According to r2SCAN on r2SCAN+rVV10 geometries, a B atom (in B2H5; bonded to 3 H and B, and to 2 Ni and Al of the surface) of reacted B2H6 (split into B2H5 (on Al and Ni) and H (on Ni)) on bare NiAl(110) (coverage 1.08 per nm²) (remark: other products may be lower) has a ground-state partial charge on B from Bader analysis of 0.99 e, a q_Bader(B) with the core hole (hole charge included) of -0.73 e and an adsorbate's uptake of Bader electrons in response to core ionisation (overstates the charge transfer) of 0.90.
According to r2SCAN-D4//ωB97X-D3(BJ), dissociative electron ionisation of isolated TaF₅(AsH₃) (products: TaF₅, AsH₃⁺, 2 e⁻) (remark: not checked against measurements) has a thermochemical threshold at 0 K of 10.13 eV.
At the TASK level, O-vacancy defect near the interface between Al₂O₃ and Al₀.₂₅Ga₀.₇₅N(0001) (3.0 Å into amorphous Al₂O₃ from interface 1 (Ga face, (0001), of Al₀.₂₅Ga₀.₇₅N), site bonded to 4 Al) (remark: one site in one model; shallow levels aren't counted; a lower structure may be missing) shows a thermodynamically stable charge state for E_F at the Al₀.₂₅Ga₀.₇₅N valence band maximum of 2 e and a stable defect charge state at E_F = E_C of Al₀.₂₅Ga₀.₇₅N of 0.00 e.
According to RPBE//rev-vdW-DF2, cyclo[C(CH3)(SiCl3)CHCHCHCH] adsorbed on Si-terminated PtSi(011) (axes b < a < c) (remark: the same calculation in rev-vdW-DF2 missed its lab check) has a surface binding energy of the adsorbate, E_b (negative if bound) of -0.37 eV and an E_form using CH₄, SiH₄, HCl and H₂ gases as references of 5.00 eV.